We ran PBEsol ΔSCF on r2SCAN geometries on a defect pair of a Mg atom occupying a Hf lattice site and a S atom occupying an O lattice site in baddeleyite-type HfO2 (charge +2, on the O site with 3 Hf at 2.04 to 2.14 Å, atom: Mg with 5 O at 1.94 to 2.17 Å, 1 S at 2.34 Å and 2 Hf at 2.75 to 2.84 Å, part of the defect) (remark: such values missed their lab check, which had only other elements; the frozen core may make Mg's shifts 10 to 20% too large) and found that its Mg 2p BE shift referenced to the magnesium-on-hafnium defect with charge -2 is 0.02 eV.